Computed values

[PBEsol] Zr4CN3 in C2/m, #12: shear modulus (Hill average) = 155.2 GPa, Young's modulus (Hill average) = 386.7 GPa, Poisson's ratio (Hill average) = 0.246
[PET-OMat-S (machine-learned potential)] MgHg3ZnTe5 in Imm2, #44: shear modulus (Hill average) = 14.44 GPa, Young's modulus (Hill average) = 38.02 GPa, Poisson's ratio (Hill average) = 0.316, longitudinal speed of sound in a polycrystal = 2.913 km/s, transverse speed of sound in a polycrystal = 1.510 km/s, elastic Debye temperature = 154.0 K
[Stillinger-Weber (force field)] CdHg2STe2 in P3m1, #156: shear modulus (Hill average) = 18.76 GPa, Young's modulus (Hill average) = 49.67 GPa, elastic constant C11 = 71.50 GPa, elastic constant C12 = 32.88 GPa, elastic constant C13 = 33.34 GPa, elastic constant C33 = 81.89 GPa
[GFN1-xTB (tight binding)] zinc blende SiGe in F-43m, #216: shear modulus (Hill average) = 38.88 GPa, Young's modulus (Hill average) = 99.70 GPa, elastic constant C11 = 114.1 GPa, elastic constant C12 = 57.39 GPa, elastic constant C44 = 48.05 GPa
[PET-OMAD-S+D3(BJ) (machine-learned potential)] In2TeSe in R3m, #160: shear modulus (Hill average) = 15.04 GPa, Young's modulus (Hill average) = 38.71 GPa, elastic constant C11 = 59.80 GPa, elastic constant C12 = 23.05 GPa, elastic constant C13 = 15.50 GPa, elastic constant C33 = 47.54 GPa
[PET-MAD-S 1.6 (machine-learned potential)] Ti6CN5 in P2/m, #10: shear modulus (Hill average) = 159.4 GPa, Young's modulus (Hill average) = 394.2 GPa
[r²SCAN+D3(BJ)] LaYO2I2 in Imma, #74: shear modulus (Hill average) = 22.61 GPa, Young's modulus (Hill average) = 55.20 GPa, highest zone-centre vibration of the computed cell = 555.3 cm⁻¹, energy of mixing from LaOI and YOI in the P4/nmm structure = 12.12 meV/atom, Poisson's ratio (Hill average) = 0.221
[MACE-MPA-0 (machine-learned potential)] HfTiGa2As2 in C2, #5: shear modulus (Hill average) = 56.45 GPa, Young's modulus (Hill average) = 142.9 GPa
[MACE-MPA-0+D3(BJ) (machine-learned potential)] Sc2GeSiO7 in Cm, #8: shear modulus (Hill average) = 58.99 GPa, Young's modulus (Hill average) = 156.2 GPa, Poisson's ratio (Hill average) = 0.324, longitudinal speed of sound in a polycrystal = 7.757 km/s, transverse speed of sound in a polycrystal = 3.958 km/s, elastic Debye temperature = 574.6 K
[SevenNet-l3i5 (machine-learned potential)] Au2AlGa3 in Pn-3m: shear modulus (Hill average) = 6.31 GPa, Young's modulus (Hill average) = 18.42 GPa, highest zone-centre vibration of the computed cell = 175.8 cm⁻¹, energy of mixing from AuGa2 and AuAl2 in the Fm-3m structure = 4.704 meV/atom, Poisson's ratio (Hill average) = 0.459, longitudinal speed of sound in a polycrystal = 3.072 km/s
[SevenNet-l3i5 (machine-learned potential)] MnFe6 in C2/m: shear modulus (Hill average) = 95.47 GPa, Young's modulus (Hill average) = 259.2 GPa, Poisson's ratio (Hill average) = 0.357, longitudinal speed of sound in a polycrystal = 7.086 km/s, transverse speed of sound in a polycrystal = 3.338 km/s, elastic Debye temperature = 506.1 K
[RPBE] In2SbAs in P-4m2, #115 (remark: doubtful: the k-mesh, or the interpolation on it, may be too coarse): shear modulus (Hill average) = 18.13 GPa, Young's modulus (Hill average) = 46.96 GPa, Poisson's ratio (Hill average) = 0.295, longitudinal speed of sound in a polycrystal = 3.494 km/s, transverse speed of sound in a polycrystal = 1.884 km/s, elastic Debye temperature = 192.1 K
[PET-OMat-S (machine-learned potential)] HfZr2CN2 in P-3m1, #164: shear modulus (Hill average) = 148.5 GPa, Young's modulus (Hill average) = 366.4 GPa, elastic constant C11 = 427.5 GPa, elastic constant C12 = 128.6 GPa, elastic constant C13 = 138.8 GPa, elastic constant C33 = 394.7 GPa
[PET-OMat-S (machine-learned potential)] Ti2PdZn in P4mm, #99: shear modulus (Hill average) = 52.77 GPa, Young's modulus (Hill average) = 138.8 GPa, elastic constant C11 = 162.7 GPa, elastic constant C12 = 108.8 GPa, elastic constant C13 = 107.0 GPa, elastic constant C33 = 154.9 GPa
[PBEsol] beta-Sn3N4: shear modulus (Hill average) = 32.40 GPa, Young's modulus (Hill average) = 88.99 GPa, elastic constant C11 = 145.9 GPa, elastic constant C12 = 109.1 GPa, elastic constant C13 = 73.63 GPa, elastic constant C33 = 263.2 GPa; vs experiment: Sn3N4 (γ, spinel, Fd-3m): shear modulus 64 GPa (nanoindentation)
[r²SCAN+D3(BJ)] Mg3ICl5 in P31m, #157: shear modulus (Hill average) = 10.59 GPa, Young's modulus (Hill average) = 26.95 GPa, energy of mixing from MgI2 and MgCl2 in the P-3m1 structure = 23.02 meV/atom, Poisson's ratio (Hill average) = 0.273